First-principles data

With r2SCAN+rVV10, we obtain for one H2 molecule in densified amorphous SiO2 (at one cell's lowest site, centred 3 Å from the nearest atom of the undisturbed glass, closest contact H to O 2.84 Å, at rest) (remark: the glass is a bond-switching model) a guest harm. vib. freq. (highest, glass fixed) of 4360 1/cm, a harmonic vibrational frequency of the guest's 2nd highest mode with the glass atoms frozen of 290 1/cm, a harmonic vibrational frequency of the guest's 3rd highest mode with the glass atoms frozen of 270 1/cm, an ω<sub>harm</sub> of the guest (4th highest mode, fixed host) of 230 1/cm, an ω<sub>harm</sub> of the guest (5th highest mode, fixed host) of 200 1/cm and an ω<sub>harm</sub> of the guest (6th highest mode, fixed host) of 150 1/cm.